Computed values

| Formula | Space group | System | Theory | Remark | Result | observed |
|---|---|---|---|---|---|---|
| YNiCu | P-6m2, hexagonal | - | r2SCAN | without LO-TO splitting | top zone-centre optical mode 241 cm^-1 | - |
| Ca3MgPBiI2 | Pm, monoclinic | - | optB86b-vdW | - | volume per atom 31 A^3/atom | - |
| AlGaNb2O8 | Cm, monoclinic | - | PBEsol | - | incompressibility 183 GPa | - |
| CuAg2Ni3O6 | C2/m | - | r2SCAN | doubtful | θ_D from elastic constants 311.2 K | - |
| GaAl4As2P3 | I-4m2, tetragonal | - | PBEsol | - | formation energy -0.5 eV/atom | - |
| Sn2Te | P63/mmc, hexagonal | in the unit cell of Pt2Te | r2SCAN-L | - | calculated E_gap 0.0 eV | - |
| Cs2K2Cd4AsP3 | Cm | - | PBEsol | without LO-TO splitting | top zone-centre optical mode 298 cm^-1 | - |
| PTe | I4/mmm | - | HSEsol | - | volume per atom 24 A^3/atom | - |
| Hf2WIn | P4/mmm, tetragonal | - | r2SCAN | - | ρ_calc 13.63 g/cm^3; nearest-neighbor distance averaged over all atoms 2.918 angstrom; length of lattice vector a 3.448 angstrom; c 6.716 angstrom; average nearest-neighbor distance at the 8-coordinate W site 2.873 angstrom | - |
| cuprous telluride (Cu2Te) | C2/m, monoclinic | - | PBEsol+D3(BJ) | - | D(E) averaged from about 0.2 eV below to about 0.2 eV above E_F 0.244 states/eV per atom | - |
| TiV | P21/m, monoclinic | - | PBEsol | without LO-TO splitting | top zone-centre optical mode 241 cm^-1 | - |
| La2RuPd | P4/mmm, tetragonal | - | mBEEF | doubtful | mean Fermi speed 4.477 10⁵ m/s | - |
| MgNb2B6 | P6/mmm | - | HSE06 | - | C33 486.1 GPa; C44 243.9 GPa; Poisson's ratio ν_H in the Hill approximation 0.137; aggregate compressional wave velocity V_P 10.30 km/s; polycrystalline transverse sound velocity 6.679 km/s; θ_D from elastic constants 1046 K | - |
| Sc2ZnAl | P4/mmm, tetragonal | - | SG4 | - | D(E) averaged from about 0.2 eV below to about 0.2 eV above E_F 0.621 states/eV per atom; mean Fermi speed 3.515 10⁵ m/s | - |
| B4AsP3 | P-43m | - | PBEsol | - | harmonic mean of the directional hole effective masses 0.274 m_e; arithmetic mean of the Voigt and Reuss shear moduli 153.1 GPa; VRH-averaged elastic modulus E 349.2 GPa; highest phonon frequency at q = 0 for the cell used in the calculation 783.0 cm^-1; mixing enthalpy with respect to F-43m BP and F-43m BAs 11.75 meV per atom; Poisson's ratio ν_H in the Hill approximation 0.141 | - |
| Ge5C3 | R3m | - | PBEsol | - | D(E) averaged from about 0.2 eV below to about 0.2 eV above E_F 0.188 states/eV per atom | - |
| ScAlSi | Cmcm, orthorhombic | - | PET-OMat-S (machine-learned potential) | - | lowest zone-center optical phonon frequency (negative if imaginary) 157.5 cm^-1 | - |
| FeC2N2S2 | C2/m, monoclinic | - | PBEsol+DMFT | not the ground state | largest local d moment surviving at long times in the paramagnet 3.762 μB; largest unscreened (instantaneous) d-shell local moment 3.804 μB | - |
| Ga4Al4TeSe7 | P3m1 | +1% uniaxial strain along [11-20] | rVV10 | - | lowest zone-center optical phonon frequency (negative if imaginary) 12.99 cm^-1 | - |
| Sr4BaS5 | I4/mmm, tetragonal | - | rSCAN | - | effective mass of electrons 0.45 m_e | - |
| Mg3Cu2Ag3 | P-62m, hexagonal | - | SevenNet-0 (machine-learned potential) | - | lowest zone-center optical phonon frequency (negative if imaginary) 52.73 cm^-1 | - |
| Cs5AuCl4 | I4/mmm, tetragonal | - | PET-OMat-S (machine-learned potential) | - | arithmetic mean of the Voigt and Reuss shear moduli 5.57 GPa; VRH-averaged elastic modulus E 14.22 GPa; C11 17.61 GPa; C12 10.12 GPa; C13 3.88 GPa; C33 24.15 GPa | - |
| Ga2AlP3 | I-4m2 | +1.5% biaxial strain in the (001) plane, other dimensions held | r2SCAN | - | nearest-neighbor distance averaged over all atoms 2.385 angstrom; distance from phosphorus to the closest atom in its first coordination shell 2.385 angstrom; largest P–ligand distance in the first coordination shell 2.389 angstrom | - |
| AlBN2 | Pmn21 | - | DD-PBE0 | - | calculated E_gap 6.1 eV | - |
| HfTiC2 | Pmmn, orthorhombic | - | PBEsol | - | resistivity ρ at 300 K 16 uOhm cm | - |
| Ga5Al2As4Sb3 | R3m, rhombohedral | -1.5% isotropic strain within the (10-10) plane | SevenNet-0 (machine-learned potential) | - | elastic strain energy 3.092 meV per atom; direction-averaged in-plane stress σ_ip (positive for tension) -1.279 GPa | - |
| cubic rubidium telluride | - | - | r2SCAN | - | calculated E_gap 2.3 eV | Rb2Te (phase not stated): band gap = 3.3 eV |
| SrAg2O2 | I41/amd, tetragonal | - | BEEF-vdW | - | volume per atom 18 A^3/atom | - |
| AgTlSe | Pnma, orthorhombic | -0.8% isotropic strain within the (010) plane | PBEsol | - | lowest zone-center optical phonon frequency (negative if imaginary) 23.45 cm^-1 | - |
| CdPtSn2O6 | Cmmm, orthorhombic | pressure: 3 GPa | PET-OMat-S (machine-learned potential) | - | lowest zone-center optical phonon frequency (negative if imaginary) 67.30 cm^-1 | - |
| Be2Sn2PAs3 | C2, monoclinic | +1.5% isotropic strain within the (001) plane | mBJ | - | calculated E_gap 1.2 eV | - |
| LaLuAg2Cu2Zn6 | Imm2, orthorhombic | -1.6% isotropic strain within the (010) plane | SOGGA11 | - | D(E) averaged from about 0.4 eV below to about 0.4 eV above E_F 0.448 states/eV per atom | - |